Calculated properties

trigonal Ti₃Ta₃Al₂C₄ (P3m1, #156), germanium at the aluminum position (Ge_Al) (next to 6 Al and 6 Ta), site fraction 1/8 / PBE (remark: doubtful) / substitution energy E_sub: 0.37 eV
B2 CoTi (Pm-3m), (110) surface, 12.7 Å film / CHGNet 0.3.0 (machine-learned potential) / specific surface energy: 1.10 J/m2